Computed values

| formula | space group | method | remark | energy of formation [eV per atom] |
|---|---|---|---|---|
| Pt2ZnGa2 | P-3m1 | DFT (LDA) | doubtful: it includes the strain energy of another functional's geometry | -0.6 |
| Cd2SiO4 | I-42d | PBEsol+D3(BJ) | doubtful: it includes the strain energy of another functional's geometry | -1.9 |
| monoclinic PdGeS₄ | P2/m | r²SCAN+rVV10 | - | -0.4 |
| monoclinic La₃YRh₄ | Cm | DFT (r2SCAN) | - | -0.8 |
| tetragonal ZnPbP₂ | I4̄2d | rMS-RPBEl | - | 0.0 |
| tetragonal CaTi₂Ir₂ | I4/mmm | hybrid DFT (HSE06) | - | -0.8 |
| TaNb2W2Mo | Cmmm | DFT (r2SCAN) | - | -0.1 |
| orthorhombic Ta₃W₆NbCo₂ | Immm | PET-OMat-S (machine-learned potential) | - | 0.1 |
| tetragonal PdAuSn | I4mm | AM05 | - | -0.3 |
| monoclinic In₃AlN₃As | Cm | hybrid DFT (HSE06) | - | -0.1 |
| GeSi9 | Imm2 | hybrid DFT (HSE06) | doubtful: it includes the strain energy of another functional's geometry | 0.0 |
| AlInSi2S6 | Cm | PET-MAD-S 1.6+D3(BJ) (machine-learned potential) | - | -0.8 |